First-principles data

- CH3 adsorbed on Mo(321) precovered with 3.6 N(CH3)2 per nm², 1.11 nm² cell: rev-vdW-DF2 q_Bader(ads) -0.57 e, ΔΦ_ads -0.08 eV, highest adsorbate normal-mode frequency (harmonic approximation) 2793 cm⁻¹
- gallium zinc oxide (amorphous, 2 Ga per 1 Zn), Ga atom (bonded to 4 O at 1.83 to 1.89 Å) (the 2nd highest in coupling of 3 such), pristine, quenched model 7: HSE06 on r2SCAN geometries (remark: such values missed their lab check; a learned potential made the glass) C_Q (e²qQ/h) of ⁷¹Ga 12.7 MHz
- extra O atom at an interstitial site near the amorphous Al2O3/amorphous In3GaZn2O8 interface, depth 3.4 Å in a-In3GaZn2O8 from interface 2, q = 0: 1 In, 1 O and 1 Zn neighbours, q = -2: 1 In and 2 Zn neighbours: DFT-HSE06 (remark: one site in one model) total spin magnetisation in charge state 0 0.00 μB, nearest-neighbor distance of the O atom, to O, charge state 0 1.443 angstrom, IAO partial charge on O (charge state 0) -0.54 e
- GaN(10-10), with one F on each top Ga and one H on each top N, Cl atom (in Cl4Hf; bonded to Hf, and to Ga of the surface; accepting an H bond from N) of reacted HfCl4 (turned into Cl4FHf (with F from the slab, on F and Ga)), adsorption density 1.01 nm⁻²: r2SCAN on r2SCAN+rVV10 geometries (remark: other products may be lower) atoms-in-molecules (AIM) charge on Cl in the ground state -0.59 e, Bader atomic charge q(Cl) in the core-hole final state, hole charge counted 0.06 e, Bader electrons gained by the adsorbate upon core-hole creation (overestimates the charge transfer) 0.25
- low-cristobalite SiO2(101) (single-silanol coverage: 4.9 nm⁻²), band of the O-H stretch of hydrogen-bonded OH bonded to Si (the higher in wavenumber of 2 such; one mode per cell) at the reacting site after the step O-H* + SiMe3(OEt) → O-SiMe2(OEt)* + CH4, cell area 1.6 nm²: DFT-PBEsol (remark: such values missed their lab check in r2SCAN+rVV10; the product may have lower forms) ω_harm 3415 cm⁻¹
- HfZrO4 (Pc), F on O's site next to Ti on Hf's site, polar orthorhombic phase, Hf and Zr in alternate (001) planes, charge -1, spin 1, on the O site with 2 Hf and 1 Zr at a mean 2.11 Å, about C1 symmetry, nucleus: Hf with 7 O at 2.06 to 2.29 Å, 3.5 Å from the atom with the most spin: DD-PBE0 on HSE06 geometries (remark: hardly checked against measurements for such a metal; the isotropic part lacks core polarization) isotropic component of the ¹⁷⁷Hf hyperfine tensor 3.01 MHz, axial part (A∥ − A_iso)/2 of the ¹⁷⁷Hf hyperfine tensor 0.13 MHz
- gas-phase conversion of Al(CH3)2Cl to Al(CH3)2Br via protonolysis by HBr with release of HCl: CCSD(T)//ωB97X-D3(BJ) (remark: the same calculation in ωB97M-V missed its lab check on activation energies; the saddle lies below the separated products; its basis overbinds saddles with such heavy atoms, so the barrier is probably too low) singlet TS enthalpy relative to isolated reactants (T = 298 K) -8.0 kJ mol⁻¹
- amorphous Ga-Zn oxide (Ga:Zn = 1:1), Ga atom (bonded to 4 O; to 5 O without the defect; 2.23 Å from the defect) at an O vacancy (charge +2; the missing O was bonded to 1 Ga and 3 Zn; nearest metals Ga at 2.2 Å, Zn at 2.7 Å, Zn at 2.8 Å, Zn at 2.8 Å and Zn at 3.1 Å): HSE06 on r2SCAN geometries (remark: such values missed their lab check; a learned potential made the glass; includes a lasting rearrangement of the glass) C_Q (e²qQ/h) of ⁷¹Ga 20.2 MHz